At the DFT-r2SCAN level, an orthorhombic MnNiSn(130) slab (space group Cmcm) shows a work function of 4.55 eV.
At the r²SCAN+rVV10 level, a monoclinic La₃CoC₄(510) slab (space group C2/m) (no spin) shows a work function of 2.65 eV.
At the DFT-r2SCAN level, a L12 Mn₃Ge(110) slab (space group Pm3̄m) shows a work function of 4.01 eV.
At the DFT-r2SCAN level, the (100) surface of CsPd2Rh2O8 (space group P42/m) shows a work function of 5.07 eV.
According to DFT-PBEsol, an orthorhombic Ba₂Cu₂Ga(100) slab (space group Immm) has a work function of 1.96 eV.
At the DFT-r2SCAN level, the (221) surface of CuAl (space group Pm-3m) shows a work function of 4.46 eV.
At the DFT-r2SCAN level, a tetragonal ordered Ta₀.₅Nb₀.₅(001) slab (space group P4₂/mmc) shows a work function of 3.96 eV.
At the DFT-r2SCAN level, a cubic Ta₂Ni₂₁B₆(111) slab (space group Fm3̄m) (no spin) shows a work function of 4.97 eV.
According to r²SCAN+rVV10, the (001) surface of Ga38As33 (space group P-4m2) has a work function of 4.56 eV.
According to DFT-r2SCAN, an orthorhombic YPtGe(101) slab (space group Pnma) has a work function of 3.14 eV.
According to r²SCAN+U, a monoclinic Cu₃Al₄O₈(101̄) slab (space group P2₁/c) has a work function of 6.04 eV.
According to r²SCAN+D4, an orthorhombic TiTe₅(010) slab (space group Cmcm) has a work function of 4.48 eV.
According to DFT-r2SCAN, a trigonal Ni₂Zn₂Ge(112̄0) slab (space group P3̄m1) (no spin) has a work function of 4.71 eV.
According to DFT-r2SCAN, an orthorhombic VW(131) slab (space group Cmmm) has a work function of 4.88 eV.
At the DFT-r2SCAN level, a tetragonal TaW₂B₂(301) slab (space group P4/mbm) shows a work function of 4.48 eV.
At the DFT-PBEsol level, the (170) surface of VNiB3 (space group Cmcm) (no spin) shows a work function of 5.02 eV.
According to DFT-r2SCAN, a C49 zirconium disilicide(131) slab has a work function of 4.26 eV. Experimentally, ZrSi2 (Cmcm) has a work function of 3.95 eV.
According to r²SCAN+rVV10, a hexagonal Nb₅Ge₃C(101̄0) slab (space group P6₃/mcm) has a work function of 4.74 eV.
At the DFT-r2SCAN level, a tetragonal ZrPtAu(110) slab (space group I4mm) shows a work function of 4.42 eV.
At the DFT-r2SCAN level, a hexagonal Ni₅ZnGe₃(101̄2) slab (space group P6₃/mcm) (no spin) shows a work function of 4.64 eV.
At the DFT-r2SCAN level, a hexagonal BaPt₂Au₃(202̄1) slab (space group P6/mmm) shows a work function of 3.92 eV.
At the DFT-r2SCAN level, a cubic Pt₃InN(210) slab (space group Pm3̄m) shows a work function of 5.19 eV.
According to DFT-r2SCAN, the (100) surface of WRe2Fe2CoP3 (space group Pnma) has a work function of 4.56 eV.
At the DFT-PBEsol level, an orthorhombic TaSn₂(001) slab (space group Fddd) shows a work function of 4.30 eV.
At the r²SCAN+rVV10 level, the (111) surface of Ti3ON3 (space group Pm-3m) shows a work function of 3.10 eV.
At the DFT-r2SCAN level, a tetragonal ordered TiTa₀.₅Nb₀.₅C₂(100) slab (space group I4̄m2) shows a work function of 3.65 eV.
According to DFT-r2SCAN, a hexagonal Zr₇W₂Ge₂C₈(0001) slab (space group P6₃/mmc) has a work function of 5.77 eV.
According to DFT-r2SCAN, a (103)-oriented surface of tetragonal W₂B (ditungsten boride) (space group I4/mcm) has a work function of 4.67 eV.
According to DFT-r2SCAN, a monoclinic MnGa₆(101̄) slab (space group P2₁/m) has a work function of 4.21 eV.
According to DFT-r2SCAN, an orthorhombic Pr₂PdSn₆(041) slab (space group Cmmm) has a work function of 3.82 eV.
At the DFT-r2SCAN level, a trigonal Ni₂PdPt₆(0001) slab (space group P3̄1m) shows a work function of 5.27 eV.
According to DFT-r2SCAN, the (0001) surface of Mn5Si3 (space group P63/mcm) has a work function of 3.46 eV.